Simulation summary

formula; system; theory; remark; AIM charge of the reacting Ga atom in the transition structure [e]; AIM charge of the reacting C atom in the transition structure [e]; AIM charge of the reacting O atom in the transition structure [e]; AIM charge of the reacting H atom in the transition structure [e]
otherwise clean GaN(11-20); "reaction H2O(g) + CH3* → OH* + CH4(g) (exchange with a surface group; the molecule's H atom bonds to the surface group's C atom, and the rest of the molecule stays on the surface) at a surface Ga atom, H adsorbed on a neighboring N atom, simulation cell of 1.14 nm²"; r2SCAN+rVV10; "the saddle covers only part of the step; charges from the smooth valence density"; 1.60; -0.50; -1.27; 0.41